Computed values

[r2SCAN] ordered Cu3Ga0.25Al0.75 (P4/mmm, #123): bulk modulus = 151 GPa
[r2SCAN] Sc2MnGe2 (P4/mbm, #127): bulk modulus = 89 GPa
[r2SCAN] CaMgNi2In4 (Amm2, #38): bulk modulus = 72 GPa
[r2SCAN] genthelvite (Zn4Be3Si3O12S): bulk modulus = 136 GPa